Simulation summary

InBP₂ (R3m), -2.4% biaxial strain in the (0001) plane
functional: PBE
lattice constant a: 3.594 Å
lattice constant c: 19.16 Å
density: 4.360 g/cm³
mean distance to the nearest neighbour: 2.122 Å
shortest distance from P to its first shell of neighbours: 1.941 Å
longest distance from P to its first shell of neighbours: 2.161 Å

ScCu₂GaO₄ (P312), -1.5% biaxial strain in the (0001) plane
functional: PBEsol
lattice constant a: 5.277 Å
lattice constant c: 11.48 Å
density: 5.504 g/cm³
mean distance to the nearest neighbour: 1.884 Å
shortest distance from O to its first shell of neighbours: 1.829 Å
longest distance from O to its first shell of neighbours: 2.107 Å

TbYAl4 (P6/mmm), -1.2% biaxial strain in the (11-20) plane
functional: PBEsol
lattice constant a: 4.488 Å
lattice constant c: 6.839 Å
density: 4.908 g/cm³
mean distance to the nearest neighbour: 2.755 Å
shortest distance from Tb to its first shell of neighbours: 3.085 Å
longest distance from Tb to its first shell of neighbours: 3.419 Å

Ti₂Mo₂CN₃ (P3m1), -0.5% uniaxial strain along [0001]
functional: PBE
lattice constant a: 2.893 Å
lattice constant c: 11.12 Å
density: 7.044 g/cm³
mean distance to the nearest neighbour: 2.157 Å
shortest distance from N to its first shell of neighbours: 2.140 Å
longest distance from N to its first shell of neighbours: 2.211 Å

Ta₂NbGe₃Si₃ (C2), +1% uniaxial strain along [100]
functional: PBEsol
lattice constant a: 4.898 Å
lattice constant b: 8.396 Å
lattice constant c: 6.641 Å
density: 9.204 g/cm³
mean distance to the nearest neighbour: 2.599 Å
shortest distance from Ge to its first shell of neighbours: 2.604 Å

Mo₃ReS₈ (Pm), +1.6% biaxial strain in the (001) plane
functional: PBE+D3(BJ)
lattice constant a: 5.551 Å
lattice constant b: 3.188 Å
lattice constant c: 11.99 Å
density: 5.786 g/cm³
mean distance to the nearest neighbour: 2.398 Å
shortest distance from Mo to its first shell of neighbours: 2.400 Å

ScTaV₂Re₂ (Imm2), at 8 GPa
functional: PBEsol
lattice constant a: 5.018 Å
lattice constant b: 5.106 Å
lattice constant c: 7.128 Å
density: 12.73 g/cm³
mean distance to the nearest neighbour: 2.659 Å
shortest distance from Re to its first shell of neighbours: 2.524 Å

NbWMo₂Ge₈ (Pmmm), -1% uniaxial strain along [100]
functional: PBEsol
lattice constant a: 3.278 Å
lattice constant b: 6.663 Å
lattice constant c: 8.272 Å
density: 9.646 g/cm³
mean distance to the nearest neighbour: 2.683 Å
shortest distance from Mo to its first shell of neighbours: 2.685 Å

SnSi₅C₆ (P3m1)
functional: PBEsol
lattice constant a: 3.158 Å
lattice constant c: 15.57 Å
density: 4.088 g/cm³
mean distance to the nearest neighbour: 1.896 Å
shortest distance from C to its first shell of neighbours: 1.841 Å
longest distance from C to its first shell of neighbours: 2.048 Å

Ti4VN5 (R-3m)
functional: PBEsol
lattice constant a: 2.958 Å
lattice constant c: 36.15 Å
density: 5.684 g/cm³
mean distance to the nearest neighbour: 2.084 Å

HfZr₂TiSi₈ (Amm2)
functional: PBEsol
lattice constant a: 7.267 Å
lattice constant b: 3.634 Å
lattice constant c: 14.24 Å
density: 5.595 g/cm³
mean distance to the nearest neighbour: 2.540 Å

ZrPtSe4 (P2/m)
functional: r²SCAN+D3(BJ)
lattice constant a: 6.062 Å
lattice constant b: 3.758 Å
lattice constant c: 6.161 Å
density: 7.129 g/cm³
mean distance to the nearest neighbour: 2.574 Å
β of the conventional cell: 92.16 °

Y₅Ni₁₉B₆ (P6/mmm)
functional: PBE
lattice constant a: 4.971 Å
lattice constant c: 17.01 Å

ilmenite TiFeO₃ (R-3), +1.2% biaxial strain in the (0001) plane
functional: PBE
lattice constant a: 5.145 Å
lattice constant c: 13.93 Å
density: 4.732 g/cm³
mean distance to the nearest neighbour: 1.945 Å
shortest distance from O to its first shell of neighbours: 1.913 Å
longest distance from O to its first shell of neighbours: 2.172 Å
measured: unstrained TiFeO3 (ilmenite, R-3): a = 5.093, c = 14.055 Å, density 4.8 g/cm³ (specific gravity)

disilver sulfide (Cmcm)
functional: PBEsol
lattice constant a: 4.665 Å
lattice constant b: 6.925 Å
lattice constant c: 7.175 Å
density: 7.101 g/cm³
mean distance to the nearest neighbour: 2.421 Å
shortest distance from Ag to its first shell of neighbours: 2.395 Å
measured: Ag2S (acanthite/argentite): density 7.248 g/cm³

Pt₃TeSe₅ (Cm), +1.6% biaxial strain in the (010) plane
functional: PBE+D3(BJ)
lattice constant a: 11.96 Å
lattice constant b: 3.790 Å
lattice constant c: 8.333 Å
density: 9.747 g/cm³
mean distance to the nearest neighbour: 2.551 Å
shortest distance from Te to its first shell of neighbours: 2.641 Å

CoPt₂NiSi₄ (Pm), -1% uniaxial strain along [001]
functional: PBEsol
lattice constant a: 5.309 Å
lattice constant b: 3.429 Å
lattice constant c: 5.774 Å
density: 9.797 g/cm³
mean distance to the nearest neighbour: 2.303 Å
shortest distance from Pt to its first shell of neighbours: 2.365 Å

ZrS (P4/nmm)
functional: r2SCAN
lattice constant a: 3.600 Å
lattice constant c: 5.556 Å
density: 5.685 g/cm³
mean distance to the nearest neighbour: 2.618 Å
shortest distance from Zr to its first shell of neighbours: 2.618 Å
longest distance from Zr to its first shell of neighbours: 2.876 Å
measured: a = 3.55, c = 6.31 Å (tetragonal)

lanthanum(III) fluoride (Pnma)
functional: PBE
lattice constant a: 6.998 Å
lattice constant b: 7.371 Å
lattice constant c: 4.562 Å
density: 5.529 g/cm³
mean distance to the nearest neighbour: 2.465 Å
shortest distance from La to its first shell of neighbours: 2.462 Å
measured: LaF3 (P-3c1): density 6 g/cm³

wurtzite copper monochloride, +1.5% biaxial strain in the (0001) plane
functional: PBEsol
lattice constant a: 3.775 Å
lattice constant c: 6.092 Å
density: 4.373 g/cm³
mean distance to the nearest neighbour: 2.297 Å
shortest distance from Cl to its first shell of neighbours: 2.297 Å
longest distance from Cl to its first shell of neighbours: 2.305 Å
measured: unstrained CuCl (wurtzite, P63mc): a = 3.91, c = 6.42 Å (298 K); unstrained CuCl (zincblende, F-43m): density 4.136 g/cm³

Hf₄AlN₃ (P6₃/mmc), -0.5% biaxial strain in the (0001) plane
functional: PBEsol
lattice constant a: 3.149 Å
lattice constant c: 24.69 Å
density: 12.26 g/cm³
mean distance to the nearest neighbour: 2.309 Å
shortest distance from Hf to its first shell of neighbours: 2.210 Å
longest distance from Hf to its first shell of neighbours: 2.262 Å

Ga4AlAsPSb3 (Cm), +3% uniaxial strain along [001]
functional: PBE
lattice constant a: 14.04 Å
lattice constant b: 4.206 Å
lattice constant c: 10.67 Å
density: 4.747 g/cm³
mean distance to the nearest neighbour: 2.547 Å
shortest distance from As to its first shell of neighbours: 2.527 Å

Na₆SiWO₈ (P2), +0.5% biaxial strain in the (100) plane
functional: PBEsol
lattice constant a: 5.264 Å
lattice constant b: 6.660 Å
lattice constant c: 5.647 Å
density: 4.201 g/cm³
mean distance to the nearest neighbour: 1.955 Å
shortest distance from W to its first shell of neighbours: 1.853 Å

GaAlN₂ (P3m1), -3% biaxial strain in the (0001) plane
functional: PBE
lattice constant a: 3.078 Å
lattice constant c: 15.63 Å
density: 4.846 g/cm³
mean distance to the nearest neighbour: 1.898 Å
shortest distance from Al to its first shell of neighbours: 1.883 Å
longest distance from Al to its first shell of neighbours: 1.901 Å